At the r2SCAN+rVV10 level, the A15 Nb3Au(100)/C15 YRh2(100) interface shows an ideal work of separation of 4.90 J m-2, a minimum interfacial distance of 2.68 Å and a work function difference (Nb3Au minus YRh2) of -0.37 eV.
At the HSE level, tetragonal silver indium selenide (110) with a chalcopyrite silver gallium telluride (110) overlayer (remark: not checked against measurements) shows a hole barrier from AgGaTe2 into AgInSe2 of 0.61 eV and an electron barrier from AgInSe2 into AgGaTe2 of 0.78 eV.